Computed values

Task: estimate the AMSET without the carriers' screening of phonons (r2SCAN's bands fitted to HSE06's, with spin-orbit coupling) result for rhombohedral In6MoO12 (R-3, rhombohedral) (temperature: 900, bands: hse06, carriers: electrons, doping: 19).
Answer: Seebeck coefficient with 10¹⁹ electrons per cm³ at 900 K by AMSET -586 μV/K, peak power factor with electrons at 900 K by AMSET 0.9 μW/(cm K²), peak power factor with electrons at 900 K by AMSET along the best axis 1.0 μW/(cm K²), ratio of the best axis's peak power factor with electrons at 900 K by AMSET to the worst axis's at that doping 1.1 and peak figure of merit with electrons at 900 K for an assumed lattice 0.08